Computed values

[DFT-PBEsol] NbPt6V (space group P4/mmm): near-Fermi-level density of states (DOS, window half-width ≈ 0.2 eV) = 0.955 states/eV per atom, spin polarization near the Fermi level = 78.77 %, largest local magnetic moment (spin contribution) = 1.694 μB
[DFT-PBEsol] Ni2PtSi (space group Pmc21), lattice parameters set to Ni2GeSi values (remark: doubtful: the average over energy may be far from the value at the Fermi level itself, and can even change the other way): near-Fermi-level density of states (DOS, window half-width ≈ 0.2 eV) = 0.449 states/eV per atom
[DFT-PBEsol] Cd2Zn3Ga3 (space group R32), +3% biaxial strain in the (0001) plane (remark: doubtful): near-Fermi-level density of states (DOS, window half-width ≈ 0.2 eV) = 0.365 states/eV per atom, ΔE vs. the undeformed cell = 1.845 meV per atom
[DFT-r2SCAN] Eu3Pt4Sc (space group P4/mmm): near-Fermi-level density of states (DOS, window half-width ≈ 0.2 eV) = 2.087 states/eV per atom, spin polarization near the Fermi level = 85.74 %, VRH shear modulus G = 31.84 GPa, Young's modulus (Voigt–Reuss–Hill average) = 85.48 GPa, elastic modulus C11 = 132.4 GPa, elastic modulus C12 = 67.70 GPa
[r2SCAN+SOC] Ca2PdAu3In2 (space group P3m1): near-Fermi-level density of states (DOS, window half-width ≈ 0.2 eV) = 0.457 states/eV per atom
[DFT (LDA)] AgAl3Co2 (space group P3m1): near-Fermi-level density of states (DOS, window half-width ≈ 0.2 eV) = 0.694 states/eV per atom, spin polarization near the Fermi level = -44.16 %, largest local magnetic moment (spin contribution) = 1.729 μB, magneto-crystalline anisotropy energy per atom (positive values indicate an easy axis) = 0.053 meV per atom, magnetocrystalline anisotropy energy per unit volume (positive values favor an easy axis) = 0.603 MJ/m³, orbital magnetic moment of the most magnetic element = 0.107 μB
[optB86b-vdW] Ge4LuTiZr4 (space group P4/m): near-Fermi-level density of states (DOS, window half-width ≈ 0.2 eV) = 0.958 states/eV per atom
[MS2] Co4Ga3Sn (space group P4/mmm), [100] axis strained by +1.5%, remaining dimensions unchanged: near-Fermi-level density of states (DOS, window half-width ≈ 0.2 eV) = 0.520 states/eV per atom
[DFT-PBEsol] RuSn2 (space group I4/mcm), [100] axis strained by -2.4%, remaining dimensions unchanged: near-Fermi-level density of states (DOS, window half-width ≈ 0.2 eV) = 0.597 states/eV per atom, ΔE vs. the undeformed cell = 8.523 meV per atom, uniaxial stress σ (positive in tension) = -5.973 GPa
[mBEEF] HfRuSi (space group P-62m): near-Fermi-level density of states (DOS, window half-width ≈ 0.2 eV) = 0.401 states/eV per atom
[DFT-r2SCAN] RhPt2AlGa (space group Cmmm), +2.4% biaxial strain in the (100) plane, other dimensions held: near-Fermi-level density of states (DOS, window half-width ≈ 0.2 eV) = 0.252 states/eV per atom, ΔE vs. the undeformed cell = 21.57 meV per atom, direction-averaged in-plane stress σip (positive for tension) = 9.327 GPa
[AM05] Al3Ni2 (space group I4/mmm): near-Fermi-level density of states (DOS, window half-width ≈ 0.2 eV) = 0.267 states/eV per atom
[TM] Al3LaPd4 (space group C2/m), (0001) plane strained biaxially by +1%: near-Fermi-level density of states (DOS, window half-width ≈ 0.2 eV) = 0.527 states/eV per atom
[optPBE-vdW] CuGa4Ir3La2 (space group P-4m2): near-Fermi-level density of states (DOS, window half-width ≈ 0.2 eV) = 0.713 states/eV per atom
[r2SCAN+rVV10] HfS6SnW (space group P3m1): near-Fermi-level density of states (DOS, window half-width ≈ 0.2 eV) = 0.187 states/eV per atom
[TASK] NbS6TaW (space group Cm) (remark: doubtful): near-Fermi-level density of states (DOS, window half-width ≈ 0.2 eV) = 0.255 states/eV per atom
[DFT-r2SCAN] rhombohedral Bi (space group R-3m), +1.5% uniaxial strain along [11-20], other dimensions held (remark: doubtful: the k-mesh, or the interpolation on it, may be too coarse): near-Fermi-level density of states (DOS, window half-width ≈ 0.2 eV) = 0.075 states/eV per atom
[DFT-PBEsol] Pd7Pt (space group Cmmm): near-Fermi-level density of states (DOS, window half-width ≈ 0.2 eV) = 2.094 states/eV per atom
[DFT (LDA)] CSi5Sn4 (space group R3m), 3 GPa: near-Fermi-level density of states (DOS, window half-width ≈ 0.2 eV) = 0.083 states/eV per atom
[DFT-r2SCAN] Pt4W (space group I4/m), (110) plane strained biaxially by +2.4%: near-Fermi-level density of states (DOS, window half-width ≈ 0.2 eV) = 0.823 states/eV per atom, ΔE vs. the undeformed cell = 20.73 meV per atom, direction-averaged in-plane stress σip (positive for tension) = 8.777 GPa
[DFT-r2SCAN] AlCl6Pd (space group P-1) (remark: doubtful: the average over energy may be far from the value at the Fermi level itself, and can even change the other way): near-Fermi-level density of states (DOS, window half-width ≈ 0.2 eV) = 0.655 states/eV per atom
[DFT-PBEsol] VRh (space group P4/mmm), at 12 GPa: near-Fermi-level density of states (DOS, window half-width ≈ 0.2 eV) = 1.018 states/eV per atom, Fermi velocity averaged over the Fermi surface = 4.683 10⁵ m/s
[BEEF-vdW] Co3Pd2 (space group P4/mmm): near-Fermi-level density of states (DOS, window half-width ≈ 0.2 eV) = 1.229 states/eV per atom, spin polarization near the Fermi level = -76.77 %, largest local magnetic moment (spin contribution) = 1.947 μB
[DFT-r2SCAN] Ag3Sn (space group P63/mmc), (10-10) plane strained biaxially by +1.6% (remark: doubtful): near-Fermi-level density of states (DOS, window half-width ≈ 0.2 eV) = 0.266 states/eV per atom
[PBEsol+SOC] CeNiRhSbSn (space group P4/nmm) (remark: doubtful: the average over energy may be far from the value at the Fermi level itself, and can even change the other way): near-Fermi-level density of states (DOS, window half-width ≈ 0.2 eV) = 2.254 states/eV per atom
[DFT-PBEsol] Ti5In2 (space group C2/m), -3% uniaxial strain along [001]: near-Fermi-level density of states (DOS, window half-width ≈ 0.2 eV) = 1.064 states/eV per atom, ΔE vs. the undeformed cell = 5.705 meV per atom, uniaxial stress σ (positive in tension) = -3.033 GPa
[PBEsol+SOC] Fe5GaSi2 (space group I4/mmm), lattice parameters set to Fe5GaGe2 values: near-Fermi-level density of states (DOS, window half-width ≈ 0.2 eV) = 0.543 states/eV per atom, largest local magnetic moment (spin contribution) = 2.387 μB, largest absolute orbital contribution to an atom's magnetic moment = 0.052 μB
[DFT-PBEsol] C3OZr4 (space group R-3m): near-Fermi-level density of states (DOS, window half-width ≈ 0.2 eV) = 0.328 states/eV per atom
[AM05] La2Pd4GaAl3 (space group P-4m2) (remark: doubtful): near-Fermi-level density of states (DOS, window half-width ≈ 0.2 eV) = 0.751 states/eV per atom
[DFT-PBEsol] MnP-type NiSi (space group Pnma): near-Fermi-level density of states (DOS, window half-width ≈ 0.2 eV) = 0.263 states/eV per atom
[DFT-PBEsol] In4Pt (space group Im-3m) (remark: doubtful): near-Fermi-level density of states (DOS, window half-width ≈ 0.2 eV) = 0.541 states/eV per atom
[optB88-vdW] Al4GaZn3 (space group R-3m), [1-100]–[11-20] shear strain: +1.2%: near-Fermi-level density of states (DOS, window half-width ≈ 0.2 eV) = 0.341 states/eV per atom, ΔE vs. the undeformed cell = 0.245 meV per atom, τ = 0.348 GPa